r²SCAN ΔSCF on r²SCAN+rVV10 geometries run on amorphous Si3N4 slab with 4.3 F/nm² and 4.3 NH/nm² on its surface, O atom (bonded to N of the surface) of reacted O3 (split into O (on N) and O2 (on Si)), θ = 0.86 nm⁻² (remark: not checked against measurements; one small patch, and a learned potential made the glass; the surface is metastable, as it has a lower form; other products may be lower) finished: initial-state part of the O 1s shift (relative to O bonded to O in gaseous O3) = -1.59 eV
PBEsol ΔSCF on HSE06 geometries run on 4H-SiC(11-20) with an overlayer of SiO2, O atom (bonded to 2 Si at 1.62 to 1.63 Å with an angle of 139°; 3.2 Å from the defect's centre; 3.5 Å into the amorphous SiO2 from the other interface) at interstitial C (charge -1; spin moment 1 μB; 4.5 Å into the amorphous SiO2 from the interface) in a stack (remark: atoms' shifts narrowly missed their lab check; one small model of the interface) finished: initial-state part of the O 1s shift (relative to the same atom without the defect) = -0.28 eV, final-state (screening) part of the O 1s shift (relative to the same atom without the defect) = -0.03 eV
r²SCAN ΔSCF on r²SCAN+rVV10 geometries run on bare In0.5Ga0.5As(110) surface, O atom (bonded to O, and to As of the surface) of intact adsorbed O2, θ = 0.69 nm⁻² (remark: not checked against measurements; the alloy is an ordered stand-in; a bond of the surface opens) finished: initial-state part of the O 1s shift (relative to O bonded to 2 H in gaseous H2O) = 1.83 eV
r²SCAN ΔSCF on r²SCAN+rVV10 geometries run on bare hexagonal La2O3(0001), O atom (bonded to H and C, and to La of the surface) of intact adsorbed acetic acid, coverage 0.83 per nm² (remark: its lab check passed, but had no case like this; the substrate's O line converged slowly; at best metastable, as a reacted form is lower) finished: initial-state part of the O 1s shift (relative to the substrate's own line) = 2.07 eV
r²SCAN ΔSCF on r²SCAN+rVV10 geometries run on OH-terminated α-cristobalite SiO2(101) bearing 4.9 single Si–OH groups per square nanometer, surface O atom (bonded to H and Si, and to Fe of the adsorbate; level with the adsorbate-free surface's top heavy atom) beside the adsorbed product of the step O-Fe(C5H5)* + H2O → O-Fe(OH)* + CpH (earlier: FeCp2 binds at O-H and loses Cp as CpH), θ = 0.61 nm⁻² (remark: its lab check passed, but had no case like this; the product may have lower forms) finished: initial-state part of the O 1s shift (relative to the substrate's own line) = 1.11 eV
r²SCAN ΔSCF on r²SCAN+rVV10 geometries run on zinc-blende ZnS(110) at one H2S per top Zn, of which 1/3 have split into SH and H, O atom (in HO2; bonded to O, and to S of the surface) of reacted O3 (split into HO2 (with H from the slab, on S) and HOS (with SH from the slab, on Zn)), θ = 0.82 nm⁻² (remark: not checked against measurements; the surface is metastable, as it has a lower form; other products may be lower) finished: initial-state part of the O 1s shift (relative to O bonded to O in gaseous O3) = 0.20 eV
r²SCAN ΔSCF on r²SCAN+rVV10 geometries run on hydroxylated bixbyite Y2O3(111), with 3.1 bridging OH per nm², O atom (in C5HF6O2; bonded to C, and to Y of the surface; one of 2 alike) of reacted hexafluoroacetylacetone (enol) (split into C5HF6O2 (on Y) and H (on O)), coverage 0.52 per nm² (remark: its lab check passed, but had no case like this; other products may be lower) finished: initial-state part of the O 1s shift (relative to the substrate's own line) = 2.53 eV
r²SCAN ΔSCF on r²SCAN+rVV10 geometries run on F/a-HfO2 at 6.7 F atoms nm⁻², O atom (bonded to O and 2 Hf of the surface) of adsorbed atomic O, θ = 0.84 nm⁻² (remark: not checked against measurements; one small patch, and a learned potential made the glass; the surface is metastable, as it has a lower form; a bond of the surface opens) finished: initial-state part of the O 1s shift (relative to O bonded to 2 H in gaseous H2O) = 1.81 eV
r²SCAN ΔSCF on r²SCAN+rVV10 geometries run on bare Cu2O(111) surface, O atom (bonded to H and C; donating an H bond to O) of intact adsorbed acetic acid, θ = 0.81 nm⁻² (remark: its lab check passed, but had no case like this; another termination may be more stable; the surface is metastable, as it has a lower form; includes a rearrangement of the slab) finished: initial-state part of the O 1s shift (relative to the substrate's own line) = 0.76 eV
r²SCAN ΔSCF on r²SCAN+rVV10 geometries run on bare (010) face of beta-Ga2O3, surface O atom (bonded to Ga, and to Cl of the adsorbate; 0.3 Å above the adsorbate-free surface's top heavy atom) beside reacted Cl2 (split into Cl (on O) and Cl (on Ga)), θ = 0.73 nm⁻² (remark: its lab check passed, but had no case like this; the surface is metastable, as it has a lower form; other products may be lower) finished: initial-state part of the O 1s shift (relative to the substrate's own line) = 2.55 eV
r²SCAN ΔSCF on r²SCAN+rVV10 geometries run on bare TiN(100), O atom (bonded to C and Si, and to Ti of the surface; O-C 1.41 Å, O-Si 1.83 Å, O-surface Ti 2.07 Å; one of 2 alike) of intact adsorbed Si(nPr)(OMe)3, coverage 0.56 per nm² (remark: not checked against measurements) finished: initial-state part of the O 1s shift (relative to O bonded to C and Si in gaseous Si(nPr)(OMe)3, after adding the adsorbate-free surface's work function) = 0.05 eV
PBEsol ΔSCF on HSE06 geometries run on HfO2/SiO2/Si0.75Ge0.25(001) (channel strained to Si), O atom (bonded to 2 Si at 1.63 to 1.64 Å with an angle of 143°; 4.3 Å from the defect's centre; 0.6 Å into the amorphous SiO2 from the Si0.75Ge0.25/SiO2 interface at the channel's upper face) at a Si vacancy with added H (charge 0; spin moment 1 μB; 2.7 Å into the Si0.75Ge0.25 from the Si0.75Ge0.25/SiO2 interface at the channel's upper face) in a stack (remark: atoms' shifts narrowly missed their lab check; one small model of the interface; the alloy is an ordered stand-in) finished: initial-state part of the O 1s shift (relative to the mean line inside the amorphous SiO2 on the channel's upper face without the defect) = -0.09 eV, final-state (screening) part of the O 1s shift (relative to the mean line inside the amorphous SiO2 on the channel's upper face without the defect) = -0.59 eV